crystal & space group & case & theory & volume [Å³ per atom] \\
\hline
Zr2Ir & I4/mcm, no. 140 & biaxially strained by -0.5% in the (001) plane & LDA & 19.1 \\